Calculated properties

Task: estimate the HSEsol result for neutral Nb on the W site in Ta3NbW2Ru2 [Pmm2, orthorhombic] (32-atom cell).
Answer: D(E) averaged from about 0.4 eV below to about 0.4 eV above E_F 0.345 states/eV per atom

Q: What does HSE give for the neutral H interstitial in La8GeSe7 [I4/mmm, tetragonal] (32-atom cell)?
A: The D(E) averaged from about 0.4 eV below to about 0.4 eV above E_F is 0.414 states/eV per atom.